Simulation summary

Task: estimate the Boltzmann equation in r²SCAN+U result for AgPb2Zn2V3O12 in I41/acd (temperature: 300).
Answer: mean width of the phonons, as a share of their frequency, in r2SCAN+U at 300 K 7.3 % and share of the lattice thermal conductivity that is tunnelling between modes in r2SCAN+U at 300 K 66 %

Task: estimate the Boltzmann equation in r²SCAN+U result for ZnFeOF3 in P2_1/m, monoclinic (temperature: 300).
Answer: mean width of the phonons, as a share of their frequency, in r2SCAN+U at 300 K 4.5 % and share of the lattice thermal conductivity that is tunnelling between modes at 300 K by the Boltzmann equation in r2SCAN+U 15.67 %

Task: estimate the Boltzmann equation in r²SCAN+U result for Zr2W2O7 in Fd-3m (temperature: 300).
Answer: mean width of the phonons, as a share of their frequency, in r2SCAN+U at 300 K 4.1 % and share of the lattice thermal conductivity that is tunnelling between modes at 300 K by the Boltzmann equation in r2SCAN+U 16.11 %

Task: estimate the Boltzmann equation in r²SCAN+U result for delafossite silver ferrite in R-3m, rhombohedral (temperature: 300).
Answer: mean width of the phonons, as a share of their frequency, in r2SCAN+U at 300 K 1.7 % and share of the lattice thermal conductivity that is tunnelling between modes at 300 K by the Boltzmann equation in r2SCAN+U 0.68 %

Q: What does Boltzmann equation in r²SCAN+U give for Fe8O9 in P-1, triclinic?
A: The mean width of the phonons, as a share of their frequency, in r2SCAN+U at 300 K is 3.7 %.

Q: What does Boltzmann equation in r²SCAN+U give for lutetium chromite in Pnma, orthorhombic (temperature: 300)?
A: The mean width of the phonons, as a share of their frequency, in r2SCAN+U at 300 K is 1.5 % and the share of the lattice thermal conductivity that is tunnelling between modes at 300 K by the Boltzmann equation in r2SCAN+U is 4.05 %.

Task: estimate the Boltzmann equation in r²SCAN+U result for MnF4 in I41md (temperature: 300).
Answer: mean width of the phonons, as a share of their frequency, in r2SCAN+U at 300 K 1.7 % and share of the lattice thermal conductivity that is tunnelling between modes at 300 K by the Boltzmann equation in r2SCAN+U 3.34 %

Q: What does Boltzmann equation in r²SCAN+U give for Ti5V2O13 in P-1, triclinic (temperature: 300)?
A: The mean width of the phonons, as a share of their frequency, in r2SCAN+U at 300 K is 3.0 % and the share of the lattice thermal conductivity that is tunnelling between modes at 300 K by the Boltzmann equation in r2SCAN+U is 21.94 %.